compound, case, method, remark, result
"(001) facet of monoclinic-phase HfO2, fluorinated to 7.6 bridging F per nm²", "surface Hf atom (bonded to 4 O and 2 F, and to Cl of the adsorbate; 1.0 Å below the adsorbate-free surface's top heavy atom) beside intact adsorbed TiCl4, coverage 0.95 per nm²", PBEsol ΔSCF on r2SCAN+rVV10 geometries, "its lab check passed, but had no case like this; one of several forms of this termination; the surface is metastable, as it has a lower form; less sure for a transition metal in a compound", binding energy offset of the hafnium 4f7/2 photoemission peak from the substrate's own peak 0.06 eV
beta-Si3N4 (10-10) (clean surface), "Hf atom (in C6H17HfN3; bonded to 3 N, and to 2 N of the surface) of reacted Hf(NMe2)4 (split into C6H17HfN3 (on N and Si), H (on N) and C2H6N (on Si)), coverage 0.76 per nm²", PBEsol ΔSCF on r2SCAN+rVV10 geometries, "not checked against measurements; other products may be lower; less sure, as electrons probably drifted into a level that the hole pulls down; less sure for a transition metal in a compound", Hf 4f7/2 core-level shift referenced to Hf bound to 4 N in gaseous TDMAH 1.82 eV